Calculated properties

[DFT (LDA)] PbGeMo2Te6 in R3, rhombohedral: total magnetic moment per atom = 0.39 μB per atom
[HSEsol] Ca2RuO4 (dicalcium ruthenate) in Cmce, orthorhombic: total magnetic moment per atom = 0.29 μB per atom
[DFT-r2SCAN] MgCdCu2O4 in Pm, monoclinic, shear strain of +1.2% between the [010] and [100] directions: total magnetic moment per atom = 0.25 μB per atom
[DFT-r2SCAN] calcite-type iron(II) carbonate, +1% biaxial strain parallel to (11-20): total magnetic moment per atom = 0.80 μB per atom
[DFT-PBEsol] FeNi3B4 in Cm, monoclinic, shear strain of +2.25% between the [010] and [001] directions: total magnetic moment per atom = 0.05 μB per atom
[DFT-PBE] Sr2NiGe2Si in Fddd, orthorhombic: total magnetic moment per atom = 0.00 μB per atom
[PW91] ordered VTe1.5S0.5, sheet: total magnetic moment per atom = 0.29 μB per atom
[DFT-PBEsol] RbFeF4 (rubidium iron tetrafluoride) in P4/mmm, tetragonal, +2% biaxial strain parallel to (001): total magnetic moment per atom = 0.00 μB per atom